A15 W, under biaxial strain of -0.75% in the (001) plane by spline MEAM (force field) → wavenumber of the lowest-lying optical phonon at the Brillouin zone centre (negative if imaginary) 83.58 cm⁻¹
TiAgAl2 (P4/mmm, No. 123) by GGA-PBEsol → C13 104.6 GPa, C33 136.7 GPa, C44 78.85 GPa, Poisson's ratio νH in the Hill approximation 0.313, longitudinal acoustic velocity (polycrystalline average) 5.794 km s⁻¹, speed of sound (shear waves, polycrystal) 3.025 km s⁻¹
InTaO4 (Cmmm), +1.5% shear strain between [010] and [100] by HSE → calculated energy band gap 4.15 eV
AgMn2GaTe4 (I-42m, No. 121) by MS0 → harmonic mean of the directional hole effective masses 0.668 m_0, largest local magnetic moment (spin contribution) 4.329 μB
LaGe5 (Immm), +2.25% biaxial strain in the (100) plane by vdW-DF3-opt1 → average volume per atom 21.2 Å³ per atom
La2Ni2Al (Immm, No. 71) by SevenNet-l3i5 (machine-learned potential) → wavenumber of the lowest-lying optical phonon at the Brillouin zone centre (negative if imaginary) 69.71 cm⁻¹
Zr2SSeTe2 (P3m1, No. 156), +1% uniaxial deformation along [11-20] by r2SCAN+D3(BJ) → electronic density of states near the Fermi level (within about 0.2 eV) 0.112 states/eV per atom, elastic strain energy 0.664 meV/atom, stress along the uniaxial loading direction (positive for tension) 0.838 GPa
Cu2ZnSnSe2Te2 (Fmm2, No. 42) by r²SCAN → wavenumber of the lowest-lying optical phonon at the Brillouin zone centre (negative if imaginary) 53.69 cm⁻¹, direction-averaged lattice contribution to the thermal conductivity at 300 K 6.263 W/m-K, orientation-averaged phonon thermal conductivity at 300 K for isotopically pure material 6.352 W/m-K
Ta3Al2 (P4/mbm, No. 127) by GGA-PBEsol → E_f -0.20 eV atom⁻¹
SnHg2Zn2Te5 (R3m) by r2SCAN+D3(BJ) (remark: doubtful) → me* 0.65 m_0
Sc2InAlN4 (R3m, No. 160) by r²SCAN → E_f -1.38 eV atom⁻¹
KRbAl2Te4 (P2/m, No. 10) by r²SCAN → wavenumber of the lowest-lying optical phonon at the Brillouin zone centre (negative if imaginary) 28.15 cm⁻¹, one-third of the trace of the high-frequency dielectric tensor 4.654, long-wavelength refractive index n∞ averaged over polarisation directions 2.157
Ag4Cd (Immm), on the lattice of Ag4Zn by r²SCAN → wavenumber of the lowest-lying optical phonon at the Brillouin zone centre (negative if imaginary) 62.22 cm⁻¹
NaRa2O6Br (Fm-3m, No. 225) by HSE → wavenumber of the lowest-lying optical phonon at the Brillouin zone centre (negative if imaginary) 90.95 cm⁻¹
CsGeO6I (P312, No. 149) by GGA-PBEsol → bulk modulus K 58 GPa
Cs4Au2PAs (Amm2, No. 38) by HSE → calculated energy band gap 1.44 eV